Computed values

| Crystal | System | Functional | Remark | Infrared intensity (per cell, field normal to the surface) [km/mol] |
|---|---|---|---|---|
| α-cristobalite SiO2(101) slab bearing 4.9 single silanols (≡Si-OH) per square nanometer of surface | band of the torsion of OH bonded to Si (mixed with the bend of OH bonded to Hf; the lower in wavenumber of 2 such; one mode per cell) at the reacting site after the step Hf-O-H* + InMe3 → Hf-O-InMe2* + CH4 (earlier: HfCl4 binds at O-H and loses Cl as HCl, then H2O replaces the grafted group's Cl with OH, releasing HCl (three times)), 1.6 nm² cell | PBEsol | not checked against measurements; noisy force constants; the product may have lower forms | 13 |